DFT results

| formula | symmetry | case | theory | remark | result |
|---|---|---|---|---|---|
| olivine Mg2SiO4 | - | +1.6% uniaxial strain along [100] | GGA-PBEsol | - | harmonic average of the effective mass of holes over crystal directions 2.187 m0; E(ε) − E(0) 1.201 meV atom⁻¹; σ_uniaxial (tensile > 0) 2.562 GPa |
| Sr3ZrTi2O9 | Cmmm | -1.5% biaxial strain in the (001) plane | DFT-LDA | doubtful | harmonic average of the effective mass of holes over crystal directions 1.156 m0 |
| YAlO3 | R3m | - | GGA-PBEsol | - | harmonic average of the effective mass of holes over crystal directions 0.806 m0 |
| Hf2Zr3O10 | I4/mmm | +2.4% biaxial strain in the (001) plane | GGA-PBEsol | - | harmonic average of the effective mass of holes over crystal directions 0.697 m0; E(ε) − E(0) 22.64 meV atom⁻¹; half-trace of the in-plane stress tensor (compression negative) 13.99 GPa |
| MgY2Te4 | P-6m2 | +2% biaxial strain in the (0001) plane, other dimensions held | r²SCAN | - | harmonic average of the effective mass of holes over crystal directions 0.796 m0; E(ε) − E(0) 7.181 meV atom⁻¹; half-trace of the in-plane stress tensor (compression negative) 1.366 GPa |
| W2TeO9 | Imma | Imma order with 67% unlike pairs | GGA-PBE | doubtful | harmonic average of the effective mass of holes over crystal directions 1.851 m0 |
| In2Ga2AlP5 | Cm | +2% biaxial strain in the (010) plane, other dimensions held | GGA-PBEsol | - | harmonic average of the effective mass of holes over crystal directions 0.193 m0; E(ε) − E(0) 9.645 meV atom⁻¹; half-trace of the in-plane stress tensor (compression negative) 3.439 GPa |
| Ba5OSe4 | I4/mmm | - | GGA-PBEsol | - | harmonic average of the effective mass of holes over crystal directions 0.465 m0 |
| InGa3AlN5 | P1 | P1 order with 80% unlike pairs | DFT-LDA | - | harmonic average of the effective mass of holes over crystal directions 0.397 m0 |
| HgZnPI | Pmm2 | -2% biaxial strain in the (001) plane | mBJ | doubtful | harmonic average of the effective mass of holes over crystal directions 0.517 m0 |
| K5Sr2P3 | Fmmm | - | GGA-PBE | - | harmonic average of the effective mass of holes over crystal directions 0.630 m0 |
| In2Ga3As3P2 | R3m | - | DFT-LDA | - | harmonic average of the effective mass of holes over crystal directions 0.082 m0 |
| In3V3N8 | Pm | +1.2% biaxial strain in the (001) plane | DFT-LDA | doubtful | harmonic average of the effective mass of holes over crystal directions 1.586 m0 |
| PbI2 | - | 2D sheet | r²SCAN | - | harmonic average of the effective mass of holes over crystal directions 1.217 m0; average in-plane Young's modulus Y2D 14.90 N/m |
| SnSiO4 | C2 | +1.5% biaxial strain in the (100) plane | vdW-DF-cx | - | harmonic average of the effective mass of holes over crystal directions 1.841 m0 |
| MoWS2Se2 | P-6m2 | - | DFT-LDA | - | harmonic average of the effective mass of holes over crystal directions 0.706 m0 |
| Ga3AlN4 | P3m1 | -0.5% biaxial strain in the (10-10) plane | GGA-PBEsol | - | harmonic average of the effective mass of holes over crystal directions 0.559 m0; E(ε) − E(0) 0.696 meV atom⁻¹; half-trace of the in-plane stress tensor (compression negative) -1.968 GPa |
| CdZnSe2 | P6_3mc | -1.5% biaxial strain in the (0001) plane | vdW-DF-C09 | - | harmonic average of the effective mass of holes over crystal directions 0.222 m0 |
| YGaAl2N4 | P-42m | on the lattice of InGaAl2N4 | DFT-LDA | - | harmonic average of the effective mass of holes over crystal directions 1.796 m0 |
| GeSi2O6 | C2 | -2.4% uniaxial strain along [100] | PBE+D3(BJ) | doubtful | harmonic average of the effective mass of holes over crystal directions 3.491 m0 |
| ScBi2BO6 | R3 | - | GGA-PBE | doubtful | harmonic average of the effective mass of holes over crystal directions 1.447 m0 |
| Li4GeO4 | Cmcm | - | r²SCAN+D3(BJ) | - | harmonic average of the effective mass of holes over crystal directions 1.971 m0 |
| ZrHfO4 | P-4m2 | at 9 GPa | DFT-LDA | doubtful | harmonic average of the effective mass of holes over crystal directions 1.189 m0 |
| Cd6S2Se3Te | P31m | - | PBE+D3 | - | harmonic average of the effective mass of holes over crystal directions 0.234 m0 |
| HfZrGe2O8 | I-4 | +2% biaxial strain in the (100) plane | GGA-PBE | - | harmonic average of the effective mass of holes over crystal directions 1.358 m0; E(ε) − E(0) 8.425 meV atom⁻¹; half-trace of the in-plane stress tensor (compression negative) 6.428 GPa |
| CsHgSbSe3 | Cmc2_1 | +1% biaxial strain in the (100) plane | DFT-LDA | - | harmonic average of the effective mass of holes over crystal directions 0.492 m0; E(ε) − E(0) 0.690 meV atom⁻¹; half-trace of the in-plane stress tensor (compression negative) 0.395 GPa |
| Li2CdSiSe4 | I-4 | - | GGA-PBEsol | - | harmonic average of the effective mass of holes over crystal directions 0.943 m0 |
| Si3N2O3 | Cmc21 | - | PBE+D3 | doubtful | harmonic average of the effective mass of holes over crystal directions 1.579 m0 |
| Ta2O5 | Cm | +3% uniaxial strain along [001] | GGA-PBE | - | harmonic average of the effective mass of holes over crystal directions 2.391 m0; E(ε) − E(0) 9.713 meV atom⁻¹; σ_uniaxial (tensile > 0) 8.031 GPa |
| SnSi9 | I-4 | - | GFN1-xTB (tight binding) | - | harmonic average of the effective mass of holes over crystal directions 0.274 m0; G_VRH 43.45 GPa; isotropic Young's modulus in the Voigt–Reuss–Hill (VRH) scheme 111.5 GPa; elastic modulus C11 135.4 GPa; elastic modulus C12 56.50 GPa |
| ScGa2Al2N5 | R3m | at 2.5 GPa | GGA-PBEsol | - | harmonic average of the effective mass of holes over crystal directions 0.689 m0 |
| BaSrHfTiO6 | Pmmm | +1% biaxial strain in the (100) plane | r²SCAN | doubtful | harmonic average of the effective mass of holes over crystal directions 1.342 m0 |